{"formula": "cubic Y2O3", "case": "complex of silicon at the yttrium position and an oxygen self-interstitial, charge -1, on the Y site with 6 O at 2.25 to 2.33 Å, atom: Y with 7 O at 2.23 to 2.77 Å, 2.3 Å from the defect", "xc": "PBEsol ΔSCF on r2SCAN geometries", "remark": "such values missed their lab check, which had only other elements", "core-level Y 3d binding-energy shift (relative to the same site in the perfect crystal) [eV]": 0.07, "core-level Y 3d binding-energy shift (relative to the mean over Y's sites in the perfect crystal) [eV]": 0.04}